First-principles data

Crystal	Symmetry	Case	Method	Remark	Result
monoclinic O7 Sr2 Ta2	C2/m	-	r²SCAN	doubtful	hole effective mass mh* harmonically averaged over directions 1.721 m₀
orthorhombic Cd1 O5 Zn4	Immm	ε_[010] = +3%, uniaxial	PBEsol	-	energy relative to the unstrained structure 3.497 meV atom⁻¹; σ (uniaxial, tension positive) 3.553 GPa
tetragonal Ag1 Ga1 Hg2 S4	I4̄2m	-	r²SCAN	-	B0 63 GPa
cubic Hg1 K1 Sb1 Sr1	P4̄3m	-	PBEsol	without LO-TO splitting	top zone-centre optical mode 146 cm⁻¹
trigonal Al3 In1 N2 P2	P3m1	at the lattice parameters of GaAl₃N₂P₂	r²SCAN	doubtful: the gap is so narrow that the bands may be crossed or inverted	calculated smallest valence-to-conduction band gap at the same k-point 0.073 eV
anti-CdCl2-type Cs₂O	-	+1.5% biaxial strain parallel to (0001)	PBEsol	-	low-frequency dielectric constant 12
L10 FeNi	P4/mmm	at 2 GPa	PBEsol	without LO-TO splitting	top zone-centre optical mode 306 cm⁻¹
orthorhombic Ni6 Pd2 Sb1 Sn3	Pmm2	-	HSE06	-	volume per atom 16 Å³ per atom
tetragonal As1 B4 Mo10 P1	I422	ε_[100] = -2%, uniaxial	r²SCAN	-	unit-cell edge length c 11.27 Å; ρ 9.198 g/cc; avg. NN distance rNN 2.260 Å; shortest As–X distance (X in the first shell) 2.574 Å; maximum first-shell As–neighbour separation r_max 2.811 Å; ⟨ε⊥⟩ 0.693 %
CdHgS2	P4/mmm	-	r²SCAN	-	volume per atom 21 Å³ per atom
tetragonal Cd5 Sc4 Zr1	P4/mmm	-	r2SCAN+D3(BJ)	-	volume per atom 21 Å³ per atom
SrB2S4	Cccm	-	PBEsol	-	CBM effective mass 0.61 m₀
monoclinic Ni1 O4 W1	P2/c	-	r²SCAN	-	shortest O–X distance (X in the first shell) 1.812 Å; maximum first-shell O–neighbour separation r_max 2.117 Å
monoclinic Se1 Te5 Y4	C2/m	-	r²SCAN	-	enthalpy of formation -1.7 eV/atom
rhombohedral Mg2 Se3 Te2 Zn3	R3m	under 1 GPa	MACE-MPA-0 (machine-learned potential)	-	volume per atom 27 Å³ per atom
orthorhombic Ga1 Hg2 Pt2	Immm	-	PET-MAD-S 1.6 (machine-learned potential)	-	lowest zone-center optical phonon frequency (negative if imaginary) 45.73 cm⁻¹